Calculated properties

Calculations on one impact of a neutral 15 eV Ar atom on clean Si$_{0.5}$Ge$_{0.5}$(100) p(2x2) slab with tilted dimers (perpendicular incidence, impact site 0.1 Å from the centre of the largest hollow among the top atoms, path missing Ge (2.9 Å below the top) by 0.51 Å and Ge (4.3 Å below the top) by 1.52 Å, slab temperature 0 K, at the time of peak projectile force) with r²SCAN molecular dynamics (remark: one trajectory, not a mean) yield a force acting on the projectile of 15.0 eV/Å, a projectile–nearest Ge distance of 1.90 angstrom, a projectile depth d below the host's uppermost atom (d < 0 above it) of 1.28 angstrom and a kinetic energy (KE) of the impinging particle of 2.50 eV. With r²SCAN molecular dynamics, we obtain for one impact of a neutral 25 eV Kr atom on free monolayer of h-BN (incident along the normal, on a line that passes 0.71 Å from B at the top and 0.73 Å from N at the top, slab at 0 K, at the moment of the greatest force on the projectile) (remark: one trajectory, not a mean) a force acting on the projectile of 19.3 eV/Å, a projectile–nearest B distance of 1.73 angstrom, a projectile depth d below the host's uppermost atom (d < 0 above it) of -1.33 angstrom and a kinetic energy (KE) of the impinging particle of 10.82 eV. Calculations on one impact of a neutral 50 eV Ar atom on freestanding graphene (incident along the surface normal, impact point 0.1 Å from the centre of the widest gap among the topmost atoms, path 1.32 Å from one top C and 1.36 Å from another top C, substrate at 0 K, snapshot at maximum force on the projectile) with r²SCAN molecular dynamics (remark: one trajectory, not a mean) yield a force acting on the projectile of 32.5 eV/Å, a projectile–nearest C distance of 1.76 angstrom, a projectile depth d below the host's uppermost atom (d < 0 above it) of -0.98 angstrom and a kinetic energy (KE) of the impinging particle of 25.29 eV. With r²SCAN molecular dynamics, we obtain for one impact of a neutral 50 eV Ar atom on initially bare Si(100), with buckled dimers (p(2×2)), after adding 10.2 Cl per nm² (incident along the normal, aimed at a point 0.1 Å from the highest atom, which is Cl, on a line that passes 0.10 Å from Cl 1.0 Å above the top and 1.68 Å from Si at the top, slab at 0 K, at the moment of the greatest force on the projectile) (remark: one trajectory, not a mean) a force acting on the projectile of 65.4 eV/Å, a projectile–nearest Cl distance of 1.38 angstrom, a projectile depth d below the host's uppermost atom (d < 0 above it) of -2.14 angstrom and a kinetic energy (KE) of the impinging particle of 12.86 eV. Calculations on one impact of a neutral 35 eV Ar atom on (2×1)-O phase on Mo(110), with half a monolayer of O in threefold hollow sites (perpendicular incidence, impact site 0.1 Å from the centre of the largest hollow among the top atoms, path missing Mo (0.1 Å below the top) by 1.57 Å and Mo (0.1 Å below the top) by 1.60 Å, slab temperature 0 K, at the time of peak projectile force) with r²SCAN molecular dynamics (remark: one trajectory, not a mean) yield a force acting on the projectile of 24.6 eV/Å, a projectile–nearest Mo distance of 1.77 angstrom, a projectile depth d below the host's uppermost atom (d < 0 above it) of 0.64 angstrom and a kinetic energy (KE) of the impinging particle of 0.49 eV. Calculations on one impact of a neutral 50 eV Ar atom on bare Ru(0001) (incident along the normal, aimed at a point 0.1 Å from the highest Ru atom, on a line that passes 0.10 Å from Ru at the top and 1.48 Å from Ru 2.0 Å below the top, slab at 0 K, at the moment of the greatest force on the projectile) with r²SCAN molecular dynamics (remark: one trajectory, not a mean) yield a force acting on the projectile of 142.1 eV/Å, a projectile–nearest Ru distance of 1.31 angstrom, a projectile depth d below the host's uppermost atom (d < 0 above it) of -1.22 angstrom and a kinetic energy (KE) of the impinging particle of 5.56 eV.